{"formula": "clean Ru(0001)", "case": "Cl atom (bonded to 3 Ru of the surface; one of 2 alike) of reacted WCl6 (split into Cl4W (on Ru) and 2 × Cl (on Ru)), coverage 0.99 × 10¹⁴ cm⁻²", "xc": "RPBE ΔSCF on r2SCAN+rVV10 geometries", "remark": "its lab check passed, but had no case like this; other products may be lower", "core-level Cl 2p3/2 binding energy (from the Fermi level, calibrated to one measured line) [eV]": 198.88}
{"formula": "bare Si(111), with adatoms and rest atoms (2×2)", "case": "Cl atom (in Cl3Zr; bonded to Zr; one of 3 alike) of reacted ZrCl4 (split into Cl3Zr (on Si) and Cl (on Si)), coverage 0.65 × 10¹⁴ cm⁻²", "xc": "HSE06 ΔSCF on r2SCAN+rVV10 geometries", "remark": "its lab check passed, but had no case like this; the real surface's full reconstruction is left out; other products may be lower", "core-level Cl 2p3/2 binding energy (from the vacuum level of the adsorbate-free surface, calibrated to one measured line) [eV]": 203.42}
{"formula": "AlN(10-10) surface with every topmost Al capped by one NH2 and every topmost N by one H", "case": "Cl atom (bonded to Ti; one of 4 alike) of intact adsorbed TiCl4, coverage 1.08 × 10¹⁴ cm⁻²", "xc": "HSE06 ΔSCF on r2SCAN+rVV10 geometries", "remark": "its lab check passed, but had no case like this", "core-level Cl 2p3/2 binding energy (from the vacuum level of the adsorbate-free surface, calibrated to one measured line) [eV]": 202.40}
{"formula": "amorphous HfO2 with 6.7 OH per nm²", "case": "Cl atom (in Cl3Zr; bonded to Zr, and to Hf of the surface) of the adsorbed product of the step O-H* + ZrCl4 → O-ZrCl3* + HCl, coverage 0.84 per nm²", "xc": "r2SCAN ΔSCF on r2SCAN+rVV10 geometries", "remark": "its lab check passed, but had no case like this; one small patch, and a learned potential made the glass; the product may have lower forms", "core-level Cl 2p3/2 binding energy (from the vacuum level of the adsorbate-free surface, calibrated to one measured line) [eV]": 203.16}